Calculated properties

We ran DFT-r2SCAN on an ordinary near-interface As–As bond in Al2O3/In0.5Ga0.5As(001) (As-terminated substrate) (1.2 Å inside In0.5Ga0.5As from interface 2, where its bottom As-terminated (001) surface meets Al2O3) (remark: one site in one model; one charge is only metastable; a lower state of another sort isn't counted; includes a wider rearrangement of the stack; the same calculation in HSE06 missed its lab check) and found that its E(+1/0) − EV, with EV of In0.5Ga0.5As is -0.40 eV.